Simulation summary

Crystal, Symmetry, Case, Theory, Remark, Result
In3GaTeSe2S, P2/m, -, HSE06+D3, -, theoretical density 5.141 g/cc; ⟨dNN⟩ 2.569 angstrom; unit-cell edge length a 6.903 angstrom; unit-cell parameter b 3.979 angstrom; unit-cell parameter c 17.21 angstrom; lattice parameter β (conventional cell) 90.32 °
Th2N2Se, P-3m1, "(11-20) surface, 8.0 Å film", DFT-PBEsol, -, specific surface energy 1.22 J/m^2
dittmarite-type KH2MnPO5, -, -, mTASK, not the ground state, net spin moment 0.50 μ_B/atom
tetragonal Ni4Y2GeAs3, #115, -, hybrid DFT (HSE06), -, mean density of states in a window of roughly ±0.4 eV centred on EF 0.351 states/eV per atom; modulus of rigidity (Hill average) 44.66 GPa; polycrystalline Young's modulus (Hill) 120.6 GPa; elastic stiffness constant C11 185.1 GPa; elastic stiffness constant C12 101.5 GPa; elastic stiffness constant C13 112.3 GPa
rhombohedral Al3Ag4, #146, "neutral Ag vacancy (site 2 of 2), supercell size: 28 atoms, chemical potential limit: Ag-rich", r2SCAN+rVV10, doubtful: it includes the strain energy of another functional's geometry, ΔEf 0.70 eV
orthorhombic Mo3TaSe8, #25, -, GFN1-xTB (tight binding), -, mean density of states in a window of roughly ±0.4 eV centred on EF 0.390 states/eV per atom; modulus of rigidity (Hill average) 23.36 GPa; polycrystalline Young's modulus (Hill) 60.38 GPa; largest normal-mode wavenumber at the simulation cell's Brillouin-zone center 289.0 cm^-1; Poisson's ratio (Hill) 0.292
V4Cr, R-3m, "neutral Cr vacancy, 35-atom cell", DFT-PBEsol, -, mean density of states in a window of roughly ±0.4 eV centred on EF 1.306 states/eV per atom
monoclinic Cu2ScO4, #15, "Mg atom occupying a Sc lattice site, 1 of 4 replaced", DFT (r2SCAN), "doubtful: the cells may differ in a second way, such as a distortion that only some of them made, so their differences needn't come from the stated change", mean density of states in a window of roughly ±0.4 eV centred on EF 0.244 states/eV per atom